Simulation summary

Crystal  Functional  Distance to the nearest As atom (at its lowest site) [Å]  Height above the clean surface's outermost atom (at its lowest site) [Å]  Bader charge (at its lowest site) [e]  Magnitude of its Hirshfeld spin moment (at its lowest site) [μB]
single In atom adsorbed on clean InAs(110)  r2SCAN+rVV10  3.04  1.19  0.41  0.32